Simulation summary

- uranyl metaborate (UB2O6), Si atom occupying a B lattice site in a sheet, 1 out of 6: HISS conduction band minimum below the vacuum level 4.5 eV
- tetragonal gadolinium orthovanadate (GdVO4) (I41/amd), (100) surface plane, 3.6 Å thin film: DFT-r2SCAN conduction band minimum below the vacuum level 3.6 eV
- monoclinic In1 Sb5 Te9 (Cm), two-dimensional (2D) nanosheet, layer count 2: HISS (remark: doubtful) conduction band minimum below the vacuum level 4.7 eV
- monoclinic Hg2 S1 Te3 Zn2 (Cm), (010) surface plane, 10.8 Å thin film: HSE12 conduction band minimum below the vacuum level 3.9 eV
- Pb3S2Se (Immm), (100) surface, 8.4 Å film: DFT-PBEsol conduction band minimum below the vacuum level 3.5 eV
- triclinic Cs1 S2 Se1 Ti1 (P-1), (110) surface plane, 13.7 Å thin film: DFT-HSE06 conduction band minimum below the vacuum level 3.3 eV
- hexagonal calcium gold arsenide (CaAuAs) (P63mc), (11-20) surface plane, 4.4 Å thin film: DFT-PBEsol conduction band minimum below the vacuum level 3.6 eV
- CdO (I4/m), (100) surface, 9.0 Å film: PBEsol+D3(BJ) conduction band minimum below the vacuum level 4.7 eV
- Ge2SeTe (Pmc21), sheet, 2 layers: SCAN (remark: doubtful: the cells may differ in a second way, such as a distortion that only some of them made, so their differences needn't come from the stated change) conduction band minimum below the vacuum level 3.8 eV
- RbNaO (P4/nmm), (100) surface, 8.1 Å film: DFT-HSE06 conduction band minimum below the vacuum level 1.0 eV
- tetragonal ordered Si0.5Sn0.5 (P4322), (001) surface plane, 11.9 Å film with H-terminated surfaces: DFT-r2SCAN conduction band minimum below the vacuum level 3.7 eV
- rhombohedral manganese platinum oxide (MnPt3O8) (R-3m), two-dimensional (2D) nanosheet, layer count 2: r2SCAN+rVV10 (remark: not the ground state) conduction band minimum below the vacuum level 5.9 eV
- Hf2N2O (P21/m), (010) surface, 6.8 Å film: DFT-PBEsol conduction band minimum below the vacuum level 2.7 eV
- monoclinic Br2 Cd1 I2 Pb1 (C2/m), two-dimensional (2D) nanosheet, 1-layer-thick film: N12 conduction band minimum below the vacuum level 3.6 eV
- scheelite-type LiBiF4, (001) surface plane, 5.6 Å thin film: DFT (LDA) conduction band minimum below the vacuum level 3.4 eV
- InSiO3 (P-31m), (11-20) surface, 9.5 Å film: r2SCAN+D4 conduction band minimum below the vacuum level 4.4 eV
- trigonal tin mercury sulfide (SnHgS2) (P-3m1), (11-20) surface plane, 3.6 Å thin film: TM conduction band minimum below the vacuum level 3.6 eV
- KAsF6 (C2/m), (010) surface, 7.7 Å film: DFT-r2SCAN conduction band minimum below the vacuum level 3.4 eV
- SrCuSb (P63/mmc), (11-20) surface, 8.9 Å film: DFT-PBEsol conduction band minimum below the vacuum level 2.9 eV
- trigonal In1 Si1 Te3 (P-31m), two-dimensional (2D) nanosheet, layer count 3: DFT (LDA) conduction band minimum below the vacuum level 4.9 eV
- rhombohedral lithium zinc nitride (Li4ZnN2) (R-3m), (11-20) surface plane, 5.4 Å thin film: DFT-HSE06 conduction band minimum below the vacuum level 2.4 eV
- InSbSSe2, neutral Se-on-In antisite in a sheet, 35-atom cell: DFT-PBEsol (remark: doubtful: the cell isn't fully relaxed) conduction band minimum below the vacuum level 4.7 eV
- trigonal zirconium tin sulfide (ZrSn2S6) (P-31m), two-dimensional (2D) nanosheet, layer count 2: r2SCAN+D3(BJ) conduction band minimum below the vacuum level 5.8 eV
- Rb2PdCl3I (Amm2), (110) surface, 8.2 Å film: WC conduction band minimum below the vacuum level 3.9 eV